Compound, Case, Theory, Remark, Initial-state In 1s binding-energy shift (relative to its element's mean in the defect-free film) [eV], Initial-state In 1s binding-energy shift (relative to the same atom without the defect) [eV]
a-InGaZnO₄ at a low density of 4.75 g/cm³, "In atom (bonded to 5 O; 2.80 Å from the defect) at interstitial H (charge -1; as a hydroxyl; nearest metals Ga at 2.5 Å, Zn at 2.7 Å, In at 2.8 Å, In at 3.1 Å and In at 3.1 Å)", r2SCAN, "not checked against measurements; a learned potential made the glass; metals trap two of the electrons, and in HSE06 such forms are almost never as stable as charge +1; includes a lasting rearrangement of the glass; without the cell's charged background, about 0.2 eV higher per unit of positive charge; with the core hole its sign may differ", 0.37, 0.19